DFT results

We ran r²SCAN+rVV10 on Na2HPO3·5H2O (Pmn2_1) and found that its H 1s PDOS per atom integrated over occupied states is 0.4, its occupied H 1s band center relative to the valence band maximum is -5.77 eV, its P 3p PDOS per atom integrated over occupied states is 1.5, its occupied P 3p band center relative to the valence band maximum is -4.63 eV, its O 2p PDOS per atom integrated over occupied states is 5.1 and its occupied O 2p band center relative to the valence band maximum is -2.65 eV.

When La2AuGa4Al3 (P-4m2) is calculated with r2SCAN, the La 5d PDOS per atom integrated over occupied states is 2.2, the centre of gravity of the occupied La 5d states with respect to the Fermi energy is -2.69 eV, the La 4f PDOS per atom integrated over occupied states is 0.2, the centre of gravity of the occupied La 4f states with respect to the Fermi energy is -1.73 eV, the Au 5d PDOS per atom integrated over occupied states is 9.5 and the centre of gravity of the occupied Au 5d states with respect to the Fermi energy is -5.33 eV.

When LaAsOSe2 (P4/nmm) is calculated with r²SCAN+rVV10, the La 5d PDOS per atom integrated over occupied states is 1.3, the occupied La 5d band center relative to the valence band maximum is -3.13 eV, the La 4f PDOS per atom integrated over occupied states is 0.2, the occupied La 4f band center relative to the valence band maximum is -2.18 eV, the As 4s PDOS per atom integrated over occupied states is 1.9 and the occupied As 4s band center relative to the valence band maximum is -10.48 eV.

When PtCrSbO6 (P4_2nm) is calculated with r²SCAN+U, the Sb 5p PDOS per atom integrated over occupied states is 1.0, the occupied Sb 5p band center relative to the valence band maximum is -6.04 eV, the O 2p PDOS per atom integrated over occupied states is 5.0 and the occupied O 2p band center relative to the valence band maximum is -4.05 eV.

We ran r²SCAN+rVV10 on Sr2GeAs2 (P2_1/c) and found that its Ge 4s PDOS per atom integrated over occupied states is 1.4, its occupied Ge 4s band center relative to the valence band maximum is -8.89 eV, its Ge 4p PDOS per atom integrated over occupied states is 2.8, its As 4s PDOS per atom integrated over occupied states is 1.7, its occupied As 4s band center relative to the valence band maximum is -10.04 eV and its As 4p PDOS per atom integrated over occupied states is 4.4.

We ran r2SCAN on Ba6Ir2In (Immm) and found that its Ba 5p PDOS per atom integrated over occupied states is 6.0, its centre of gravity of the occupied Ba 5p states with respect to the Fermi energy is -14.06 eV, its Ir 5d PDOS per atom integrated over occupied states is 8.7, its centre of gravity of the occupied Ir 5d states with respect to the Fermi energy is -1.85 eV, its In 5s PDOS per atom integrated over occupied states is 1.7 and its centre of gravity of the occupied In 5s states with respect to the Fermi energy is -4.87 eV.

When NdCu4Au (F-43m) is calculated with r2SCAN, the Nd 5d PDOS per atom integrated over occupied states is 2.8, the centre of gravity of the occupied Nd 5d states with respect to the Fermi energy is -2.87 eV, the Cu 3d PDOS per atom integrated over occupied states is 9.8, the centre of gravity of the occupied Cu 3d states with respect to the Fermi energy is -2.98 eV, the Au 5d PDOS per atom integrated over occupied states is 9.6 and the centre of gravity of the occupied Au 5d states with respect to the Fermi energy is -4.72 eV.

We ran r2SCAN on Ba2AgAl4Si3 (P-4m2) and found that its Si 3p PDOS per atom integrated over occupied states is 3.2 and its centre of gravity of the occupied Si 3p states with respect to the Fermi energy is -3.52 eV.

When HgIn3Br3 (R-3) is calculated with r²SCAN+rVV10, the Hg 5d PDOS per atom integrated over occupied states is 9.9, the occupied Hg 5d band center relative to the valence band maximum is -7.06 eV, the In 5s PDOS per atom integrated over occupied states is 1.8, the occupied In 5s band center relative to the valence band maximum is -3.70 eV, the In 5p PDOS per atom integrated over occupied states is 1.2 and the Br 4p PDOS per atom integrated over occupied states is 5.3.

When Na5Y4Si4O16F (I-4) is calculated with r2SCAN, the Y 4d PDOS per atom integrated over occupied states is 1.1, the occupied Y 4d band center relative to the valence band maximum is -2.69 eV, the Si 3p PDOS per atom integrated over occupied states is 0.9, the occupied Si 3p band center relative to the valence band maximum is -3.56 eV, the O 2p PDOS per atom integrated over occupied states is 5.1 and the occupied O 2p band center relative to the valence band maximum is -1.95 eV.

When Ca3Ag4 (R-3) is calculated with r2SCAN, the Ag 4d PDOS per atom integrated over occupied states is 9.9 and the centre of gravity of the occupied Ag 4d states with respect to the Fermi energy is -5.09 eV.

When cubic elpasolite Rb2NaHoF6 is calculated with r2SCAN, the Rb 4p PDOS per atom integrated over occupied states is 6.0, the occupied Rb 4p band center relative to the valence band maximum is -6.88 eV, the Ho 5d PDOS per atom integrated over occupied states is 1.1, the occupied Ho 5d band center relative to the valence band maximum is -1.34 eV, the F 2p PDOS per atom integrated over occupied states is 5.7 and the occupied F 2p band center relative to the valence band maximum is -0.69 eV.

When TlAgSeO4 (I-4) is calculated with r2SCAN, the Tl 6s PDOS per atom integrated over occupied states is 1.9, the occupied Tl 6s band center relative to the valence band maximum is -3.38 eV, the Tl 6p PDOS per atom integrated over occupied states is 0.6, the occupied Tl 6p band center relative to the valence band maximum is -3.11 eV, the Ag 4d PDOS per atom integrated over occupied states is 9.8 and the occupied Ag 4d band center relative to the valence band maximum is -1.85 eV.

We ran r2SCAN on InTaS2 (P6_3/mmc) and found that its In 5s PDOS per atom integrated over occupied states is 1.3, its centre of gravity of the occupied In 5s states with respect to the Fermi energy is -4.70 eV, its In 5p PDOS per atom integrated over occupied states is 1.6, its Ta 5d PDOS per atom integrated over occupied states is 4.0, its S 3p PDOS per atom integrated over occupied states is 4.5 and its centre of gravity of the occupied S 3p states with respect to the Fermi energy is -3.97 eV.

When MgIr6Si4 (P-6m2) is calculated with r2SCAN, the Ir 5d PDOS per atom integrated over occupied states is 8.1, the centre of gravity of the occupied Ir 5d states with respect to the Fermi energy is -3.47 eV, the Si 3p PDOS per atom integrated over occupied states is 2.8 and the centre of gravity of the occupied Si 3p states with respect to the Fermi energy is -5.03 eV.

When TiV2Ir (Ama2) is calculated with r2SCAN, the Ti 3d PDOS per atom integrated over occupied states is 3.0, the centre of gravity of the occupied Ti 3d states with respect to the Fermi energy is -1.81 eV, the V 3d PDOS per atom integrated over occupied states is 3.9, the centre of gravity of the occupied V 3d states with respect to the Fermi energy is -1.66 eV, the Ir 5d PDOS per atom integrated over occupied states is 7.9 and the centre of gravity of the occupied Ir 5d states with respect to the Fermi energy is -3.65 eV.

When UCo4B (P6/mmm) is calculated with r2SCAN, the U 6d PDOS per atom integrated over occupied states is 3.1, the centre of gravity of the occupied U 6d states with respect to the Fermi energy is -3.32 eV, the U 5f PDOS per atom integrated over occupied states is 2.9, the centre of gravity of the occupied U 5f states with respect to the Fermi energy is -1.14 eV, the Co 3d PDOS per atom integrated over occupied states is 7.8 and the centre of gravity of the occupied Co 3d states with respect to the Fermi energy is -2.38 eV.

We ran r2SCAN on YSc2SnC (P4/mmm) and found that its Y 4d PDOS per atom integrated over occupied states is 2.2, its Sc 3d PDOS per atom integrated over occupied states is 1.8, its centre of gravity of the occupied Sc 3d states with respect to the Fermi energy is -2.31 eV, its Sn 5s PDOS per atom integrated over occupied states is 1.4, its centre of gravity of the occupied Sn 5s states with respect to the Fermi energy is -8.01 eV and its Sn 5p PDOS per atom integrated over occupied states is 3.3.

We ran r²SCAN+U on Li3Ni(CO3)(PO4) (P2_1/m) and found that its O 2p PDOS per atom integrated over occupied states is 5.0 and its occupied O 2p band center relative to the valence band maximum is -3.25 eV.

When KTl2GaF6 (Fm-3m) is calculated with r2SCAN, the K 3p PDOS per atom integrated over occupied states is 6.0, the occupied K 3p band center relative to the valence band maximum is -9.73 eV, the Tl 6s PDOS per atom integrated over occupied states is 1.9, the occupied Tl 6s band center relative to the valence band maximum is -1.72 eV, the Tl 6p PDOS per atom integrated over occupied states is 0.4 and the occupied Tl 6p band center relative to the valence band maximum is -2.13 eV.

We ran r²SCAN+rVV10 on C18H14O2S2 (P-1) and found that its C 2p PDOS per atom integrated over occupied states is 2.7, its occupied C 2p band center relative to the valence band maximum is -5.72 eV, its H 1s PDOS per atom integrated over occupied states is 0.7, its occupied H 1s band center relative to the valence band maximum is -6.79 eV, its O 2p PDOS per atom integrated over occupied states is 4.6 and its occupied O 2p band center relative to the valence band maximum is -4.19 eV.

When GaNpO4(OH)2 (P-1) is calculated with r2SCAN, the Ga 4s PDOS per atom integrated over occupied states is 0.5, the occupied Ga 4s band center relative to the valence band maximum is -6.62 eV, the Ga 4p PDOS per atom integrated over occupied states is 0.7, the occupied Ga 4p band center relative to the valence band maximum is -4.34 eV, the Np 6d PDOS per atom integrated over occupied states is 1.7 and the occupied Np 6d band center relative to the valence band maximum is -3.62 eV.

When KGdGeS4 (P2_1) is calculated with r²SCAN+rVV10, the K 3p PDOS per atom integrated over occupied states is 6.0, the occupied K 3p band center relative to the valence band maximum is -12.80 eV, the Gd 5d PDOS per atom integrated over occupied states is 1.7, the Gd 4f PDOS per atom integrated over occupied states is 7.1, the occupied Gd 4f band center relative to the valence band maximum is -4.19 eV and the Ge 4s PDOS per atom integrated over occupied states is 1.1.

When C12H20N14Ni (P-1) is calculated with r²SCAN+rVV10, the H 1s PDOS per atom integrated over occupied states is 0.6 and the occupied H 1s band center relative to the valence band maximum is -6.68 eV.

When IrAgB (Fdd2) is calculated with r2SCAN, the Ir 5d PDOS per atom integrated over occupied states is 7.9, the centre of gravity of the occupied Ir 5d states with respect to the Fermi energy is -3.80 eV, the Ag 4d PDOS per atom integrated over occupied states is 9.8, the centre of gravity of the occupied Ag 4d states with respect to the Fermi energy is -5.06 eV, the B 2p PDOS per atom integrated over occupied states is 2.6 and the centre of gravity of the occupied B 2p states with respect to the Fermi energy is -4.99 eV.

We ran r2SCAN on Sr2MnCrN4 (Pmmn) and found that its Mn 3d PDOS per atom integrated over occupied states is 5.3, its occupied Mn 3d band center relative to the valence band maximum is -2.78 eV, its Cr 3d PDOS per atom integrated over occupied states is 4.3, its occupied Cr 3d band center relative to the valence band maximum is -4.10 eV, its N 2p PDOS per atom integrated over occupied states is 4.3 and its occupied N 2p band center relative to the valence band maximum is -3.20 eV.

We ran r2SCAN on LaY3Cu2 (P4/mmm) and found that its La 5d PDOS per atom integrated over occupied states is 2.5, its centre of gravity of the occupied La 5d states with respect to the Fermi energy is -0.89 eV, its La 4f PDOS per atom integrated over occupied states is 0.1, its centre of gravity of the occupied La 4f states with respect to the Fermi energy is -0.49 eV, its Y 4d PDOS per atom integrated over occupied states is 2.1 and its centre of gravity of the occupied Y 4d states with respect to the Fermi energy is -1.65 eV.

When CeRh2Si2 (I4/mmm) is calculated with r2SCAN, the Ce 5d PDOS per atom integrated over occupied states is 2.3, the centre of gravity of the occupied Ce 5d states with respect to the Fermi energy is -2.95 eV, the Ce 4f PDOS per atom integrated over occupied states is 1.1, the centre of gravity of the occupied Ce 4f states with respect to the Fermi energy is -0.55 eV, the Rh 4d PDOS per atom integrated over occupied states is 8.3 and the centre of gravity of the occupied Rh 4d states with respect to the Fermi energy is -3.41 eV.

When Rb2In7Bi (P-4m2) is calculated with r2SCAN, the Bi 6s PDOS per atom integrated over occupied states is 1.7, the centre of gravity of the occupied Bi 6s states with respect to the Fermi energy is -10.93 eV, the Bi 6p PDOS per atom integrated over occupied states is 3.2 and the centre of gravity of the occupied Bi 6p states with respect to the Fermi energy is -2.87 eV.

When La10Au3As8O10 (I4/m) is calculated with r2SCAN, the La 5d PDOS per atom integrated over occupied states is 1.3, the centre of gravity of the occupied La 5d states with respect to the Fermi energy is -4.27 eV, the La 4f PDOS per atom integrated over occupied states is 0.2, the centre of gravity of the occupied La 4f states with respect to the Fermi energy is -3.51 eV, the Au 5d PDOS per atom integrated over occupied states is 9.5 and the centre of gravity of the occupied Au 5d states with respect to the Fermi energy is -5.19 eV.

When Ba5Al2Ge7 (C2/m) is calculated with r2SCAN, the Ge 4p PDOS per atom integrated over occupied states is 3.3 and the centre of gravity of the occupied Ge 4p states with respect to the Fermi energy is -2.57 eV.

We ran r²SCAN+rVV10 on Rb3Ac2PuS6 (C2/m) and found that its Rb 4p PDOS per atom integrated over occupied states is 6.0, its occupied Rb 4p band center relative to the valence band maximum is -11.23 eV, its Ac 6d PDOS per atom integrated over occupied states is 1.7, its Ac 5f PDOS per atom integrated over occupied states is 0.5, its occupied Ac 5f band center relative to the valence band maximum is -2.96 eV and its Pu 6d PDOS per atom integrated over occupied states is 2.0.